First-principles data

| crystal | space group | functional | calculated band gap E<sub>g</sub> [eV] |
|---|---|---|---|
| BeS<sub>2</sub>Zn | Pna2<sub>1</sub> | DD-RSH-CAM with spin-orbit coupling | 5.3 |
| Rh2SnSi | Pmmn | DFT-r2SCAN | 0.0 |